Calculations on Na2TlIn6 (R-3m) with DFT (r2SCAN) yield a field gradient Vzz (In) of 10.4 ×10²¹ V/m², a field gradient's asymmetry (In) of 0.17, a quadrupole coupling size (In) of 193 MHz and a highest NQR line (In) of 32.2 MHz.
Calculations on Co3Pt (Pmmn, #59) with DFT (r2SCAN) yield a volume of 12.0 Å³/atom.
With DFT (r2SCAN), we obtain for Ga3MnNi4 (R-3m, #166) a formation energy of -0.37 eV/atom.
Calculations on Ru3Al2Si3 (P-1) with DFT (r2SCAN) yield a formation energy of -0.70 eV/atom.
Calculations on SrWF5 (C2/c) with r²SCAN+U yield an elastic constant (C11) of 147 GPa, an elastic constant (C12) of 16.2 GPa, an elastic constant (C13) of 50.1 GPa, an elastic constant (C22) of 122 GPa, an elastic constant (C23) of 53.5 GPa and an elastic constant (C33) of 95.7 GPa.
Calculations on K4AuICl2 (P2/m) with r²SCAN+rVV10 yield a hole mass (along b) of 0.84 m_e and a hole mass (along a) of 3.0 m_e.
With DFT (r2SCAN), we obtain for Ag2Mg8Pd (C2/m, #12) an electrons per atom (filled shells, Pd 4d) of 9.7, a band centre from the Fermi level (filled shells, Pd 4d) of -3.26 eV, an electrons per atom (filled shells, Ag 4d) of 9.9 and a band centre from the Fermi level (filled shells, Ag 4d) of -5.45 eV.
Calculations on MgTiMoO6 (P42nm) with r²SCAN shifted to the HSE06 gap yield a refractive index at 589 nm (across c) of 2.67 and a refractive index at 589 nm (along c) of 2.72.